Q: What does r2SCAN+U give for Sr2NiMoO6 (space group I4/m)?
A: The ρ<sub>calc</sub> is 5.80 g/cm3 and the decomposition energy ΔE<sub>d</sub> (compound minus competing phases) is -30 meV/atom.

Task: estimate the PBE result for Sr<sub>2</sub>OsO<sub>6</sub> (space group Fm-3m).
Answer: ρ<sub>calc</sub> 6.06 g/cm3, decomposition energy ΔE<sub>d</sub> (compound minus competing phases) 41 meV/atom and cohesive energy E<sub>c</sub> 5.21 eV/atom

Q: What does r2SCAN+rVV10 give for diaspore (aluminum oxyhydroxide) (space group Pnma)?
A: The ρ<sub>calc</sub> is 3.41 g/cm3, the decomposition energy ΔE<sub>d</sub> (compound minus competing phases) is -23 meV/atom and the cohesive energy E<sub>c</sub> is 5.49 eV/atom.
In the lab, AlO(OH) (Pnma) shows a density of 3.44 g/cm³ (diaspore, 298 K).

Task: estimate the r²SCAN result for H7Mg2Mn (space group P42).
Answer: ρ<sub>calc</sub> 2.52 g/cm3, decomposition energy ΔE<sub>d</sub> (compound minus competing phases) -5 meV/atom and cohesive energy E<sub>c</sub> 2.52 eV/atom